{"formula": "HfCuAgSe₃", "sg": "Cmcm", "xc": "HSE03", "calculated smallest direct gap [eV]": 0.823}
{"formula": "In₂YRbF₆", "sg": "R3", "xc": "HISS", "calculated smallest direct gap [eV]": 4.567}